Calculated properties

## tetragonal Ni8Sn intermetallic (#139)
SevenNet-l3i5 (machine-learned potential) results
lowest ω_opt(Γ) (< 0 if imaginary): 115.3 cm-1